DFT results

When an O atom (bonded to 1 In and 2 Ga; 3.97 Å from the defect) at interstitial H (charge +1; as a hydroxyl; nearest metals Ga at 2.4 Å, In at 2.5 Å, In at 2.7 Å, In at 2.9 Å and In at 3.0 Å) in a-InGaZnO4 is calculated with HSE06 on r²SCAN geometries (remark: such values missed their lab check; a learned potential made the glass), the ¹⁷O C_Q is 3.74 MHz.